At the HSE level, magnesium metagermanate (R32) shows an E_f of -2.19 eV per atom. In the lab, MgGeO3 (phase not stated) shows a formation enthalpy of -1208.3 kJ/mol, or -2.5046 eV/atom (298 K).
According to PET-OMAD-S (machine-learned potential), Hg1 I3 P1 Zn2 (Pm) has an E_f of -0.46 eV per atom.
At the HSE level, Au1 Ca2 Cu3 (Cm) (remark: doubtful: it includes the strain energy of another functional's geometry) shows an E_f of -0.28 eV per atom.
At the MS-PBEl level, Mg1 O6 Si1 Y2 (I4/m) shows an E_f of -3.10 eV per atom.
According to DFT-LDA, ScZn3InO6 (R3m) has an E_f of -2.14 eV per atom.
At the HSE level, Mo2RuNi (P4/mmm) (remark: doubtful: it includes the strain energy of another functional's geometry) shows an E_f of 0.03 eV per atom.
According to GGA-PBEsol, BaAuZn3 (I4mm) has an E_f of -0.33 eV per atom.
At the rev-vdW-DF2 level, Ag1 I5 Na4 (Immm) shows an E_f of -1.29 eV per atom.
At the DFT-LDA level, Mg3Ga2O6 (R3m) (remark: doubtful: it includes the strain energy of another functional's geometry) shows an E_f of -2.62 eV per atom.
According to WC, As1 Bi4 Ga2 In3 (R3m) (remark: doubtful: it includes the strain energy of another functional's geometry) has an E_f of 0.03 eV per atom.
At the PET-OMAD-S (machine-learned potential) level, HgZn5S4Te2 (R3) shows an E_f of -0.55 eV per atom.
At the r²SCAN level, lutetium monosilicate (C2/c) shows an E_f of -3.43 eV per atom.
At the mBEEF level, TiGeO4 (Cmmm) shows an E_f of -2.58 eV per atom.
According to rSCAN, Br2 Cl4 K2 Mn1 (I4/mmm) (remark: doubtful: it includes the strain energy of another functional's geometry) has an E_f of -1.60 eV per atom.
According to LAK, C15 TaV2 (Fd-3m) (remark: doubtful: it includes the strain energy of another functional's geometry) has an E_f of -0.12 eV per atom.
According to GGA-PBEsol, Ge1 Mn1 Na2 S4 (I-4) has an E_f of -0.76 eV per atom.
According to r2SCAN+SOC, As3 Cu1 Sn2 (Cc) has an E_f of -0.11 eV per atom.
According to WC, YSc2AlN4 (R-3m) (remark: doubtful: it includes the strain energy of another functional's geometry) has an E_f of -1.74 eV per atom.
At the GGA-PBEsol level, ZrNiSi2 (P4mm) shows an E_f of -0.60 eV per atom.
According to r²SCAN, Ag1 Al2 Ta1 (P4/mmm) has an E_f of -0.16 eV per atom.
According to r²SCAN, Au1 Ge1 Zr4 (I422) has an E_f of -0.57 eV per atom.
According to vdW-DF3-opt2, Cs1 H2 K1 S2 (Pm) (remark: doubtful: it includes the strain energy of another functional's geometry) has an E_f of -0.85 eV per atom.
At the GGA-PBEsol level, sodium triniobate (C2/c) shows an E_f of -2.66 eV per atom.
According to LAK, Ga5 Hf1 (Cmmm) (remark: doubtful: it includes the strain energy of another functional's geometry) has an E_f of -0.08 eV per atom.